Simulation summary

Task: estimate the optB88-vdW//r2SCAN+rVV10 result for the reaction [CHO2]* + Mo(CO)6 → [CHO2]Mo(CO)5* + CO at a full inhibitor layer of HCOOH (bound by HCOOH → CHO2* + ½ H2; 5.6 per nm²) on clean TiN(100) surface (1.78 nm² supercell) (remark: not checked against measurements; from a constrained structure, not a true saddle).
Answer: transition-state energy relative to the separated reactants 1.37 eV

Task: estimate the HSE06-D3(BJ)//r2SCAN+rVV10 result for tricarbonyl(trimethylenemethane)ruthenium adsorbed on a full inhibitor layer of aniline (bound by aniline → C6H6N* + H*; 1.7 per nm²), less one molecule per cell, on clean a-HfO2 surface (1.19 nm² supercell) (remark: not checked against measurements; one patch of a glass that a learned potential made; the reference layer relaxed to a lower form).
Answer: molecular adsorption energy (negative if bound) -1.14 eV

Task: estimate the transition-state theory on optB88-vdW//r2SCAN+rVV10 result for the reaction O-H* + Ir(MeCp)(chd) → O-Ir(chd)* + MeCpH (Ir(MeCp)(chd) = (1,3-cyclohexadiene)(methylcyclopentadienyl)iridium) at a full inhibitor layer of (dimethylamino)trimethylsilane (bound by SiMe3(NMe2) + H* → SiC3H9* + C2H7N; 0.7 per nm²) on methylated amorphous SiO2 with 2.8 × 10¹⁴ Si-CH3/cm² and 1.4 × 10¹⁴ OH/cm² (SiOCH model) (1.45 nm² surface unit cell, gas-phase pressure of 10 Pa) (remark: not checked against measurements; one patch of a glass that a learned potential made; the slab may have a lower form; with estimated vibrations).
Answer: activation energy of the reaction from the adsorbed state, from the local Arrhenius slope at 250 °C 1.54 eV, log10(k/s⁻¹) from the adsorbed state at 250 °C -1.6, log10 of the backward rate constant (s⁻¹) at 250 °C 7.4, E_A (Arrhenius) for volatile product desorption at 250 °C 1.13 eV, log10[k_des(product) (s⁻¹)] at 250 °C 7.4 and log10 of the reaction probability at 250 °C -12.7

Task: estimate the r2SCAN+rVV10 result for the reaction O-H* + MoCl5 → O-MoCl4* + HCl on hydroxylated rutile SnO2(110), with 4.7 terminal OH and 4.7 bridging OH per nm² (1.29 nm² cell) (remark: other bonds change too; sensitive to the slab's thickness; the saddle may be that of another motion).
Answer: H–Cl separation at the saddle point for the bond that forms 1.33 Å, Mo–O separation at the saddle point for the bond that forms 1.74 Å, d_TS(O–H) of the bond cleaved in the reaction 1.64 Å, d_TS(Mo–Cl) of the bond cleaved in the reaction 3.98 Å, TS imaginary frequency (lower bound) 39 cm⁻¹ and zero-point vibrational energy (ZPVE) correction to the transition-state energy vs separated reactants -0.09 eV